Computed values

hydroxylated α-Al2O3(0001) surface with 15.3 bridging OH groups per nm², Al atom (in C2H6AlO; bonded to O and C, and to 2 O of the surface) of the adsorbed product of the step O-AlEt2* + H2O → O-AlEt(OH)* + C2H6 (earlier: AlEt3 monomer binds at O-H and loses Et as C2H6), at a coverage of 0.73/nm² | r²SCAN ΔSCF on r²SCAN+rVV10 geometries (remark: its lab check passed, but had no case like this; its calibration, in a metal, may not carry over; the product may have lower forms) | EB(Al 2p3/2) (adsorbate-free surface E_vac = 0, calibrated to one experimental line): 77.53 eV